DFT results

## rocksalt HgTe (Fm-3m, no. 225)
DFT-r2SCAN results
formation energy: -0.05 eV/atom
experiment: HgTe (F-43m): formation enthalpy = -33.9 kJ/mol, or -0.176 eV/atom (298 K)

## YGaAl₄N₆ (Cm, no. 8)
DFT-PBE results
mean electron effective mass: 0.29 m_e

## MoNb₅CN₅ (P3m1, no. 156), at 8 GPa
revTPSS results
density of states within about 0.4 eV of the Fermi level: 0.477 states/eV per atom

## Nb2CN (Pmmm), +2.25% uniaxial strain along [010]
MACE-MPA-0 (machine-learned potential) results
energy relative to the unstrained cell: 3.885 meV/atom
uniaxial stress, positive in tension: 4.891 GPa

## In5Sn (R32), +2% biaxial strain in the (0001) plane, other dimensions held
DFT-PBEsol results
remark: doubtful
energy relative to the unstrained cell: 5.542 meV/atom

## Li₂Pt₇Pd₇ (Cm, no. 8)
DFT-PBEsol results
density of states within about 0.4 eV of the Fermi level: 1.087 states/eV per atom

## Ti₆NbN₇ (R-3m, no. 166), at 9 GPa
DFT-PBE results
density of states within about 0.4 eV of the Fermi level: 0.416 states/eV per atom

## NbWAl₆ (P4/mmm, no. 123), at 8 GPa
r2SCAN+SOC results
volume: 14.6 Å³/atom

## TaSiC₂ (P3m1, no. 156)
DFT-PBE results
remark: doubtful: it includes the strain energy of another functional's geometry
formation energy: 0.00 eV/atom

## ordered ZnS₀.₅Se₀.₅ (P-4m2, no. 115)
DFT-PBEsol results
volume: 20.7 Å³/atom

## CuPt-ordered Ga₀.₅Al₀.₅As
HSE06@PBE results
theoretical band gap: 1.38 eV

## AuAg₂Cu₂In₇ (P2, no. 3)
DFT (LDA) results
density of states within about 0.4 eV of the Fermi level: 0.363 states/eV per atom